At the SevenNet-0 (machine-learned potential) level, In3AlC2O2 in #156 shows a second-order elastic constant C44 of 36.49 GPa, a highest phonon frequency at q = 0 for the cell used in the calculation of 727.6 1/cm and a ν (Hill average) of 0.430.
At the MACE-MPA-0 (machine-learned potential) level, Al2NiNb in #119 shows a second-order elastic constant C44 of 48.21 GPa and a ν (Hill average) of 0.391.
According to Stillinger-Weber (force field), ordered ZnSe0.5Te0.5 in #156 has a second-order elastic constant C44 of 28.30 GPa.
According to GFN1-xTB (tight binding), chalcopyrite Ga2PAs in I-42d has a second-order elastic constant C44 of 43.40 GPa, a ν (Hill average) of 0.275, a Vickers hardness (empirical model) of 5.094 GPa, a longitudinal wave speed c_L in a polycrystal of 4.970 km/s, a transverse acoustic velocity v_T in polycrystalline form of 2.770 km/s and a Debye temperature derived from elastic moduli of 322.1 K.
At the MACE-MPA-0 (machine-learned potential) level, InScO3 in #155 shows a second-order elastic constant C44 of 68.09 GPa, a ν (Hill average) of 0.313, a longitudinal wave speed c_L in a polycrystal of 6.789 km/s, a transverse acoustic velocity v_T in polycrystalline form of 3.544 km/s and a Debye temperature derived from elastic moduli of 506.7 K.
At the PET-OMat-S (machine-learned potential) level, Ge2SnN4 in #160 shows a second-order elastic constant C44 of 109.0 GPa, a highest phonon frequency at q = 0 for the cell used in the calculation of 808.1 1/cm, a ν (Hill average) of 0.233, a Vickers hardness (empirical model) of 18.18 GPa, a longitudinal wave speed c_L in a polycrystal of 7.212 km/s and a transverse acoustic velocity v_T in polycrystalline form of 4.253 km/s.
At the EAM (force field) level, Al3CuPt in #156 (remark: doubtful: it relaxed to a cell whose proportions differ from the given one's by over 8%) shows a second-order elastic constant C44 of 21.77 GPa, a ν (Hill average) of 0.431, a longitudinal wave speed c_L in a polycrystal of 3.818 km/s, a transverse acoustic velocity v_T in polycrystalline form of 1.329 km/s and a Debye temperature derived from elastic moduli of 179.3 K.
According to PET-OMAD-S (machine-learned potential), Ti2ZrC in #194 has a second-order elastic constant C44 of 29.86 GPa.